BOC(CH3)(CHC(CH3)(O)) adsorbed on the Mo (110) facet | rev-vdW-DF2 (remark: some starts fell apart, so it may be short-lived) | nearest surface Mo distance from adsorbate B: 2.16 Å | nearest surface Mo distance from adsorbate C: 2.22 Å | nearest surface Mo distance from adsorbate O: 2.10 Å | B–O bond length in the adsorbate: 1.37 Å | maximum O–C bond distance in the adsorbate: 1.48 Å | r_max(C–C), adsorbate-internal bonds: 1.51 Å